Calculated properties

Compound; Space group; Case; Method; Remark; Result
2H-MoS2; P63/mmc; Pd substituting for Mo, 1 in 18; vdW-DF2; doubtful: it includes the strain energy of another functional's geometry; substitution energy 4.36 eV
Fe3C-type Pt3Si; -; -; HSE03; -; density of states within about 0.4 eV of the Fermi level 0.233 states/eV per atom